Calculated properties

Nb3AlC2 (space group P63/mmc), -1% uniaxial strain along [0001]
functional: DFT-PBEsol
volume: 13.1 Å³ per atom

trigonal In$_{6}$NP$_{2}$As$_{3}$ (space group #156)
functional: DFT-PBEsol
theoretical density: 5.477 g/cm3
average nearest-neighbor distance: 2.482 Å
cell length a: 4.127 Å
c lattice constant: 20.34 Å
average distance from the In site to its first coordination shell: 2.529 Å

monoclinic LiCrS$_{2}$ (space group #12), -0.8% biaxial strain in the (001) plane
functional: DFT (r2SCAN)
largest atomic spin magnetic moment: 2.859 μB
observed: unstrained LiCrS2 (phase not stated): ordered moment 2.26 μB (for Cr, 4.2 K)

rhombohedral Hf$_{3}$Ti$_{4}$N$_{7}$ (space group #166)
functional: PET-MAD-S 1.6 (machine-learned potential)
volume: 10.4 Å³ per atom